Computed values

LaNiBi (space group F-43m), +2.4% shear strain between [001] and [110] by GGA-PBEsol => energy relative to the unstrained cell 1.237 meV/atom, shear stress 0.679 GPa
Mg3Au3Ge (space group R-3m) by AM05 => computed band gap 0.00 eV
CdSc4P4S (space group R3m) by PET-OMAD-S (machine-learned potential) => lowest optical phonon at the zone centre (negative if imaginary) 22.22 cm⁻¹
ordered RuGe0.2Si0.8 (space group P4/mmm) by TM (remark: doubtful: the k-mesh, or the interpolation on it, may be too coarse) => density of states within about 0.2 eV of the Fermi level 0.100 states/eV per atom